Computed values

When CaZnRuSi2 in I-4m2 is calculated with DFT-r2SCAN, the enthalpy of formation is -0.49 eV per atom.